Computed values

| Formula | Symmetry | Case | Theory | V/N [Å3/atom] |
|---|---|---|---|---|
| TlSbTeO6 | P312 | - | MACE-MPA-0 (machine-learned potential) | 17.3 |
| PdNi2InSb | P3m1 | 2.5 GPa | AM05 | 15.8 |